formula & symmetry & case & theory & remark & result \\
\hline
TiMo$_{3}$S$_{5}$Se$_{3}$ & Cm, No. 8 & substitutional N on the Se site (NSe) (site 2 of 3), 1 in 6 & r2SCAN+rVV10 & - & density of states within about 0.4 eV of the Fermi energy 0.337 states/eV per atom \\
Fe$_{8}$Pt & I4/mmm, No. 139 & neutral Pt antisite on the Fe site (PtFe) (next to 13 Fe and 1 Pt), 27-atom cell & HSE & - & density of states within about 0.4 eV of the Fermi energy 0.359 states/eV per atom; spin polarisation near the Fermi level -34.85 %; net spin magnetic moment per cell 70.5 Bohr magnetons; largest atomic spin magnetic moment 3.228 Bohr magnetons \\
Pt$_{4}$Ag & I4/m, No. 87 & - & GGA-PBEsol & - & density of states within about 0.4 eV of the Fermi energy 1.147 states/eV per atom; G$_{Hill}$ 58.64 GPa; Hill Young's modulus E$_{H}$ 163.0 GPa; single-crystal elastic constant C11 303.1 GPa; single-crystal elastic constant C12 196.9 GPa; single-crystal elastic constant C13 235.3 GPa \\
WAlC$_{2}$ & P3m1, No. 156 & - & GGA-PBEsol & - & density of states within about 0.4 eV of the Fermi energy 0.372 states/eV per atom \\
Zr$_{2}$PdAl & P4/mmm, No. 123 & substitutional Ta on the Zr site (TaZr), 1 in 16 & v2-sregTM & - & density of states within about 0.4 eV of the Fermi energy 0.743 states/eV per atom \\
AlGaSn$_{2}$Te$_{2}$ & P2/m, No. 10 & - & r2SCAN+D3(BJ) & - & density of states within about 0.4 eV of the Fermi energy 0.084 states/eV per atom; G$_{Hill}$ 15.03 GPa; Hill Young's modulus E$_{H}$ 37.98 GPa; ω$_{max}$(Γ) of the simulation cell 336.0 cm⁻¹; formation energy referenced to the R-3m phases of GaSnTe and AlSnTe -2.541 meV atom⁻¹; polycrystalline Poisson's ratio ν (Hill average) 0.264 \\
Ir$_{3}$Pt & I4/mmm, No. 139 & neutral vacant Ir site (VIr) (site 2 of 2), 32-atom cell & HSE & - & density of states within about 0.4 eV of the Fermi energy 0.790 states/eV per atom \\
Cu$_{9}$ZnGa$_{2}$ & P4/mmm, No. 123 & neutral vacant Zn site (VZn), 48-atom cell & r2SCAN+D3(BJ)-ATM+SOC & - & density of states within about 0.4 eV of the Fermi energy 0.283 states/eV per atom \\
Zr$_{2}$MoSi$_{2}$ & P4/mbm, No. 127 & neutral vacant Si site (VSi), 30-atom cell & GGA-PBEsol & - & density of states within about 0.4 eV of the Fermi energy 0.488 states/eV per atom \\
Zr$_{3}$Ti$_{3}$GaSb$_{2}$ & P-62m, No. 189 & - & HSE & - & density of states within about 0.4 eV of the Fermi energy 0.287 states/eV per atom; G$_{Hill}$ 78.70 GPa; Hill Young's modulus E$_{H}$ 195.8 GPa; single-crystal elastic constant C11 231.5 GPa; single-crystal elastic constant C12 79.01 GPa; single-crystal elastic constant C13 82.02 GPa \\
Ca$_{3}$Mg$_{8}$La & R3m, No. 160 & neutral Mg antisite on the La site (MgLa), 48-atom cell & HSE & - & density of states within about 0.4 eV of the Fermi energy 0.580 states/eV per atom \\
ZrNbAlC & P-3m1 & - & TM & - & density of states within about 0.4 eV of the Fermi energy 0.385 states/eV per atom \\
Ba2Au6ZnGa & R-3m & Si substituting for Ga, 1 in 4 & HSE12s & - & density of states within about 0.4 eV of the Fermi energy 0.378 states/eV per atom \\
AuAl & Pnma, No. 62 & substitutional Ga on the Au site (GaAu), 25% Ga & GGA-PBEsol & doubtful: the cells may differ in a second way, such as a distortion that only some of them made, so their differences needn't come from the stated change & density of states within about 0.4 eV of the Fermi energy 0.269 states/eV per atom \\
LaRhGe$_{2}$ & Cmcm, No. 63 & - & r2SCAN+rVV10 & - & density of states within about 0.4 eV of the Fermi energy 0.488 states/eV per atom \\
SnCuAg$_{2}$Se$_{4}$ & #82 & $\mathrm{Cu_{Sn}}^{0}$, periodic cell with 32 atoms & GAM & - & density of states within about 0.4 eV of the Fermi energy 0.628 states/eV per atom \\
CaRhGe$_{3}$ & I4mm, No. 107 & - & HISS & - & density of states within about 0.4 eV of the Fermi energy 0.296 states/eV per atom \\
Sr$_{2}$ZnIn$_{2}$ & C2/m, No. 12 & neutral vacant Zn site (VZn), 30-atom cell & r2SCAN+SOC & - & density of states within about 0.4 eV of the Fermi energy 0.650 states/eV per atom \\
Pd$_{3}$NiSb$_{8}$ & R-3, No. 148 & - & TM & - & density of states within about 0.4 eV of the Fermi energy 0.365 states/eV per atom \\
TiNbWAl5 & P4/mmm & Ge substituting for Al (next to 6 Al, 2 Nb, 2 Ti and 2 W), 1 in 20 & r²SCAN & - & density of states within about 0.4 eV of the Fermi energy 0.531 states/eV per atom \\
NbW$_{3}$ & Fm-3m, No. 225 & neutral vacant Nb site (VNb), 32-atom cell & r²SCAN & - & density of states within about 0.4 eV of the Fermi energy 0.520 states/eV per atom \\
HfNbTi$_{2}$O$_{8}$ & C222, No. 21 & neutral O self-interstitial (O$_{i}$), 36-atom cell & GGA-PBEsol & - & density of states within about 0.4 eV of the Fermi energy 0.330 states/eV per atom; net spin magnetic moment per cell 0.000 Bohr magnetons; largest atomic spin magnetic moment 0.000 Bohr magnetons \\
Sr$_{3}$Nb$_{4}$O$_{12}$ & Im-3, No. 204 & neutral vacant Sr site (VSr), 38-atom cell & r²SCAN & - & density of states within about 0.4 eV of the Fermi energy 0.153 states/eV per atom \\
Ag$_{2}$CuSbS$_{4}$ & I-42m, No. 121 & substitutional I on the S site (IS), 1 in 16 & GGA-PBEsol & - & density of states within about 0.4 eV of the Fermi energy 0.368 states/eV per atom \\